crystal, space group, system, theory, VBM depth below vacuum [eV]
orthorhombic BiGaO3 (001), #54, thickness t = 9.9 Å, HSE06 hybrid DFT, 5.2
rhombohedral SrPdF6 (11-20), #166, thickness t = 14.5 Å, HSE06 hybrid DFT, 10.2
monoclinic BaScAuSe3 (010), #11, thickness t = 6.1 Å, DFT (PBEsol), 4.5
orthorhombic Cd2HgSeTe2 (010), #36, thickness t = 7.8 Å, PBEsol+D3, 5.4
LaNiBi, F-43m, "(110) surface, 4.7 Å film", rMS-RPBEl, 3.1
tetragonal Al2PSb (110), #122, thickness t = 8.2 Å, HSE06 hybrid DFT, 5.7
KHS, Cmcm, "(100) surface, 9.3 Å film", mTASK, 4.7
orthorhombic PbCd3Se2Te2 (010), #38, thickness t = 5.0 Å, HSEsol, 5.5
Sr2OTe, Cmcm, "(110) surface, 12.2 Å film", r2SCAN meta-GGA, 4.5
orthorhombic BeZnSe2 (010), #26, thickness t = 13.2 Å, r²SCAN+D3(BJ), 5.9
trigonal BaSbAsO6 (11-20), #149, thickness t = 7.7 Å, r²SCAN+rVV10, 7.2
tetragonal LiAgMoO4 (100), #82, thickness t = 5.0 Å, DFT (PBEsol), 6.7